{"formula": "a single Ir adatom on Pt(111) under 1.5% of biaxial compression", "xc": "r²SCAN+rVV10", "remark": "not checked against measurements", "Ed (hopping, easiest direction) [eV]": 0.249}
{"formula": "pristine Cu(111) slab", "case": "band of the C-C stretch of CH bonded to two C (mixed with the C-C stretch of CH bonded to two C and Cu; bend of CH bonded to two C and Cu; one mode per cell) at the reacting site after the step RuCp2 → Ru(C5H5)* + C5H5*, in-plane cell area of 0.9 nm²", "xc": "r²SCAN+rVV10", "remark": "such values missed their lab check in r2SCAN+rVV10; the product may have lower forms", "harmonic frequency [cm^-1]": 1345, "harmonic wavenumber with deuterium substituted for hydrogen [cm^-1]": 1316}
{"formula": "bare NiSi(010), in the setting Pnma, whose b is the shortest axis", "case": "C atom (in C3H10NSi; bonded to 3 H and Si; one of 3 alike) of reacted SiMe3(NHSiMe3) (split into C3H9Si (on Si) and C3H10NSi (on Si)), coverage 0.44 per nm²", "xc": "r²SCAN on r²SCAN+rVV10 geometries", "remark": "the thin slab distorts; the surface is metastable, as it has a lower form; other products may be lower", "atoms-in-molecules (AIM) charge on C in the ground state [e]": -0.71, "initial-state C 1s CLS range over like atoms (max − min) [eV]": 0.17}
{"formula": "reaction Rh(CH2CHCHCH2)(Cp)* → Rh(CH2CHCHCH2)* + (Cp)* on Rh(211) precovered with 7.3 CO per nm²", "case": "in-plane cell area 1.78 nm²", "xc": "rev-vdW-DF2", "remark": "DFT didn't follow the whole path", "rhodium-carbon distance in the activated complex (bond being broken) [angstrom]": 3.03, "ν_imag of the transition state (magnitude, slab frozen) [cm^-1]": 69, "transition-state net Bader charge of the adsorbate [e]": 0.28, "ΔZPE‡ (forward) [eV]": -0.10}
{"formula": "near-interface O vacancy in Al2SiO5/GaN(0001)", "case": "3.0 Å into a-Al2SiO5, interface 1 = Ga-face (0001) GaN in contact with Al2SiO5, site bonded to 1 Al + 1 Si", "xc": "HISS", "remark": "one site in one model; includes a wider rearrangement of the stack; not converged with the cell's size; a lower structure may be missing; the same calculation in HSE06 missed its lab check", "U_eff (q = +1) [eV]": -1.54}
{"formula": "(Mg, Hf) co-doped layered hexagonal GaN with 8.33% Mg and 8.33% Hf on the cation sites, layers held flat", "case": "epitaxially strained to the (0001) plane of the wurtzite phase at 0% biaxial strain, single Ga40Mg4Hf4N48 SQS", "xc": "r²SCAN+rVV10", "mean Bader charge on Ga atoms [e]": 1.69, "mean Bader charge on Mg atoms [e]": 1.70, "mean Bader charge on Hf atoms [e]": 2.36, "mean Bader charge on N atoms [e]": -1.75}
{"formula": "rhodium silicide", "sg": "Pnma, orthorhombic", "case": "Ar(i) diffusion, Ar on the Si site with that Si atom displaced, slowest direction, along [100]", "xc": "PBEsol + harmonic transition-state theory on rescaled r²SCAN geometries and vibrations", "remark": "not checked against measurements; the small cell strains the interstitial, raising its energy; the small cell strains the saddle, raising its energy; one saddle of the network is mostly a move of host atoms, with an assumed prefactor; a lower path may have been missed; most of the impurity would be trapped at vacancies, so a measured diffusivity would be lower", "log₁₀ D (D in m²/s) at 100 °C": -31.0, "log₁₀ D (D in m²/s) at 400 °C": -19.9, "log₁₀ D (D in m²/s) at 800 °C": -14.8, "apparent activation energy of the diffusion coefficient at 400 °C [eV]": 1.84, "log₁₀[D₀/(m² s⁻¹)] at 400 °C": -6.1}
{"formula": "MFM capacitor at V = 0 (film: Pca21 Hf0.5Zr0.5O2 (001), both electrodes: Ru (0001))", "case": "8 cation planes thick, ordered alloy, hcp Ru strained to fit the film, abrupt single-domain model, polarization counted from cubic fluorite, polarized from bottom to top, with one O moved from the film's outermost layer into the electrode at the bottom interface, one per 79 Å², neutral cell", "xc": "LDA on r²SCAN+rVV10 geometries", "remark": "the same calculation in r2SCAN+rVV10 missed its lab check; the electrode is strained by up to 5.9%", "net energy of relocating that O atom into the electrode [eV]": 3.77}
{"formula": "5-atom Fe cluster on the β-Si3N4(10-10) surface with NH2 and NH groups at 4.5 and 4.5 per nm², respectively", "case": "unreacted with the surface", "xc": "r²SCAN+rVV10", "remark": "this method missed its lab check; may include a change of the surface itself; the flat form isn't level", "energy of the heaped or upright form relative to the flat-lying form [eV]": -1.60}
{"formula": "ZB ZnS(110) at a coverage of 1 H2S per top-layer Zn (2/3 as H2S*, 1/3 as SH* + H*)", "case": "band of the S-H stretch of weakly hydrogen-bonded SH2 bonded to Zn (the highest in wavenumber of 4 such; one mode per cell), in-plane cell area of 1.2 nm²", "xc": "DFT-PBEsol", "remark": "not checked against measurements; rough, from few k-points", "IR intensity per cell summed over both in-plane directions [km/mol]": 1700}
{"formula": "diamond cubic Si", "sg": "Fd-3m", "case": "Au on Si's site next to interstitial Li, charge -1, spin 1/2, about C1 symmetry, nucleus: Si with 4 Si at 2.35 to 2.37 Å, 5.88 Å from the atom with the most spin", "xc": "DD-PBE0 on HSE06 geometries", "atomic spin population (Voronoi partitioning) [electrons]": 0.031}
{"formula": "amorphous indium-zinc oxide (2:1 In:Zn)", "case": "In atom (bonded to 4 O and 1 H; to 5 O without the defect; 1.85 Å from the defect) at interstitial H (charge -1; as H on metal; nearest metals Zn at 1.8 Å, In at 1.9 Å, Zn at 2.3 Å, Zn at 2.9 Å and In at 3.5 Å)", "xc": "DFT-r2SCAN", "remark": "not checked against measurements; a learned potential made the glass; usually not the lowest form at this charge; without the cell's charged background, about 0.2 eV higher per unit of positive charge; with the core hole its sign may differ", "initial-state In 1s core-level binding energy shift relative to the In average in the defect-free film [eV]": 0.52, "initial-state chemical shift of the In 1s XPS binding energy from the same atom's defect-free value [eV]": 0.38}